DFT results

As dopant occupying Si site 1 in layer 3 of an amorphous Ti0.50(Si,Ge)0.50 contact to Si0.5Ge0.5 (2 Ge and 2 Si nearest neighbors, sample 1); r2SCAN (VASP, unrelaxed); dopant segregation energy referenced to the bulk: -0.36 eV; electron barrier height shift: -0.573 eV
O–Si⁴⁺–O migration pathway for P around site 79 of amorphous SiO2 sample A (Si–O–Si angles of 137° and 138°); HSE06 (VASP, on relaxed structures, arrangements: 3, force limit: 0.1, test path: True); migration barrier: 1.28 eV
Σ5(210) CSL boundary in Cu decorated with O at interstice no. 3; DFT (r2SCAN); excess volume V_ex: 0.681 angstrom; GB resistance-area product (RA): 1.252 fΩ m²
second variant of the Σ13(510) copper grain boundary with carbon replacing the host atom at the tight site; PET-MAD (a learned potential, grain ang: 16, relaxed ang: 11); mean segregation energy ΔE_seg per point defect: -0.77 eV; GB energy: 0.66 J m-2; excess volume V_ex: 0.359 angstrom
Ga hopping along O-Si⁴⁺-O at a Si(110)/SiO2 interface, model E (around 30: Si-O-Si 169° and 150°) with charge +1; HSE06 (VASP, on relaxed structures, arrangements: 3); energy of formation relative to the atom in the silicon crystal and an identically charged host: 2.21 eV
Cu Σ27(115) grain boundary; r2SCAN (VASP, on a learned potential's structure, cutoff ev: 450, mesh ang: 45); GB energy: 0.805 J m-2
Σ = 9 (114) grain boundary in Cu with solute S in interstitial void 1; LDA (CP2K, on a learned potential's structure, grid ry: 600, mesh ang: 28, transmission mesh ang: 130); GB resistance-area product (RA): 0.469 fΩ m²
a (11-22) grain boundary in Ru with O in hole 1; LDA (CP2K, on a learned potential's structure); GB resistance-area product (RA): 0.519 fΩ m²
a Σ13(510) grain boundary in Mo with C in hole 1; r2SCAN (CP2K, on a learned potential's structure, mesh ang: 28, transmission mesh ang: 130); GB resistance-area product (RA): 0.788 fΩ m²
oxygen adlayer on a Ru(0001) slab strained by +5%; BEEF-vdW (Quantum ESPRESSO, free layers: 2, k points: 12, layers: 4); E_ads(O) from 1/2 to 1 ML: -1.85 eV
jump of platinum along Si(IV)–O–Si(IV) unit 16 with a bond angle of 126° in the amorphous SiO2 network (model F); hybrid DFT (HSE06); E_f (relative to the atom in c-Si): 3.95 eV; E_final − E_initial for the jump: -0.750 eV; migration barrier: 0.24 eV
Σ5(210) CSL boundary in Ir decorated with Si at interstice no. 1; PET-MAD (a learned potential); mean segregation energy ΔE_seg per point defect: -1.10 eV; GB energy: 0.33 J m-2; excess volume V_ex: 0.873 angstrom
oxygen adlayer on a Pt(111) slab strained by -1.3%; the mean of r2SCAN and BEEF-vdW; O chemisorption energy at 1/4 ML: -0.93 eV; ν_⊥(O) at 1/4 ML: 474 1/cm; ΔE_swap of the top two layers with O adsorbed: 0.00 eV per atom
Sn_Si at the a-Ti0.50Si0.50/Si interface (wide sample 9, layer 1, site 2, nearest neighbors: 1 Ti, 4 Si); HSE06 + spin-orbit coupling; dopant segregation energy referenced to the bulk: -0.4 eV; electron barrier height shift: -0.035 eV
O2 on 3/8 ML O/Rh(111) at a lattice strain of -2% (O* remote from the pair); the mean of r2SCAN and BEEF-vdW; barrier to O2 dissociation: 0.00 eV; energy change on dissociative chemisorption of O2: -1.78 eV; φ of the starting surface before O2 is added: 6.24 eV
insertion AlH + H3CH2Si–OH → H3CH2Si–AlH–OH; CCSD(T) (PySCF, basis: cc-pV(T+d)Z); reaction energy ΔE: -147.69 kJ mol⁻¹
B for Si in plane 3 (site 3, with 4 Si as neighbours) at a contact of amorphous Ti0.50Si0.50 on Si, sample 7; r2SCAN (our DFT code, unrelaxed, k points: 4); dopant segregation energy referenced to the bulk: -0.4 eV; electron barrier height shift: 0.391 eV
a Σ13(134) grain boundary in Mo with O in hole 1 and O in hole 3; r2SCAN (CP2K, on a learned potential's structure, mesh ang: 28, transmission mesh ang: 130); GB resistance-area product (RA): 1.215 fΩ m²
As hopping along O-Si⁴⁺-O at a Si(111)/SiO2 interface, model A (around 14: Si-O-Si 139° and 118°) at +0.2% strain; r2SCAN (CP2K, on a learned potential's structure, spin orbit: False); E_f (relative to the atom in c-Si): 3.75 eV
silicon diffusion from Si²⁺ via O to Si⁴⁺ in model A of the Si(110)/SiO2 interface (across-type hop 2, ∠Si–O–Si = 128°); r2SCAN (VASP, on a learned potential's structure, mesh: 2); migration barrier: 1.59 eV
Σ = 19 (116) tungsten grain boundary with a substitutional chlorine solute on the expanded site; r2SCAN (our DFT code, on a learned potential's structure, mesh ang: 32); mean segregation energy ΔE_seg per point defect: -3.09 eV
Se for Si in plane 1 (site 3, with 2 Ti, 2 Ge and 1 Si as neighbours) at a contact of amorphous Ti0.50(Si,Ge)0.50 on Si0.5Ge0.5, wide sample 3; DFT (r2SCAN); dopant-induced volume change: 7.66 Å3; residual energy E_res after removing the dopant: -4e-05 eV; magnitude of the volume change remaining once the dopant is removed: 0.076 Å3
S in a void on the film side of the a-Ti0.50Si0.50/Si interface (sample 6, site 3, coordinated by 1 Ti and 4 Si); HSE06 + spin-orbit coupling; dopant segregation energy referenced to the bulk: -1.88 eV; electron barrier height shift: 0.023 eV
Ge hopping along Si³⁺-O-Si⁴⁺ at a Si(110)/SiO2 interface, model D (across 28: Si-O-Si 158°); hybrid DFT (HSE06); E_f (relative to the atom in c-Si): 4.39 eV; E_final − E_initial for the jump: -0.170 eV; migration barrier: 0.34 eV